Simulation summary

With r2SCAN+rVV10, we obtain for triclinic Ga₁₅OsSe₄₀ [P1] (remark: the magnetic order is undecided) a net magnetic moment of 0.0 μB per atom.
With DFT-r2SCAN, we obtain for hexagonal LaPd₂Pt₃ [P6/mmm] a net magnetic moment of 0.0 μB per atom.